Computed values

Calculations on NaMgSb in P4/nmm, #129 (under uniaxial strain of +1% in the [110] direction) with PBEsol yield an average lateral strain of -0.303 %. Calculations on CaNiSn in P4/nmm, #129 (under uniaxial strain of -1% in the [001] direction) with r2SCAN yield an average lateral strain of 0.235 %. With HSE06, we obtain for Mg<sub>2</sub>Zn<sub>3</sub>S<sub>2</sub>Te<sub>3</sub> in R3m, #160 (under uniaxial strain of -2% in the [1-100] direction) an average lateral strain of 0.597 %. With PBEsol, we obtain for MgIn<sub>2</sub> in I4/mmm, #139 (under uniaxial strain of +1.5% in the [110] direction) an average lateral strain of -0.743 %.